At the DFT-r2SCAN level, ZnRh3MgY in R3m, No. 160 shows a total magnetic moment per atom of 0.0 Bohr magnetons per atom.

According to DFT-r2SCAN, phosphoric anhydride in C2, No. 5 has a total magnetic moment per atom of 0.0 Bohr magnetons per atom.

According to DFT-r2SCAN, Mo3N4 in Pnnm, No. 58 has a total magnetic moment per atom of 0.0 Bohr magnetons per atom.

At the DFT-r2SCAN level, GaMoO4 in C2/m shows a total magnetic moment per atom of 0.0 Bohr magnetons per atom.

According to DFT-r2SCAN, ScLaSr3N4 in P4mm, No. 99 has a total magnetic moment per atom of 0.0 Bohr magnetons per atom.

At the r²SCAN+rVV10 level, Rh3MnSb4 in C2/m, No. 12 shows a total magnetic moment per atom of 0.0 Bohr magnetons per atom.

According to DFT-HSE06, InAlO3 in R3c has a total magnetic moment per atom of 0.0 Bohr magnetons per atom.

According to r²SCAN+U, TcCu3O4 in P-43m, No. 215 has a total magnetic moment per atom of 0.0 Bohr magnetons per atom.